At the r2SCAN meta-GGA level, the (101) symmetric tilt grain boundary about the [010] axis in θ-CuAl2, with Sn replacing Al (1.08 at/nm² of solute) (remark: not checked against measurements; a lower structure of the clean boundary exists) shows a minimum E_seg with respect to an equivalent bulk CuAl2 site (negative if bound) of -0.38 eV.